First-principles data

With r2SCAN+rVV10, we obtain for ScB₂(101̄1) (P6/mmm)/LaSn₃(100) (Pm3̄m) a work of separation of 1.96 J/m², a shortest distance across of 2.37 Å and a contact potential of -0.744 eV. Calculations on the GaAs(111)B (F4̄3m)/Sb₂TeSe₂(0001) (R3m) interface with r2SCAN+rVV10 with HSE06 band edges yield a valence offset (film less substrate) of 0.990 eV and a conduction offset (film less substrate) of 1.79 eV. With r2SCAN+rVV10, we obtain for Sb(0001) (R3̄m)/PbF₂(111) (Fm3̄m), lattice match 2 a shortest distance across of 3.22 Å and an interface dipole of -0.117 eV. With r2SCAN+rVV10, we obtain for Au₂O₃(010) (Fdd2)/TcP₃(100) (Pnma) a work of separation of 3.26 J/m², a shortest distance across of 1.51 Å and an interface dipole of 1.15 eV.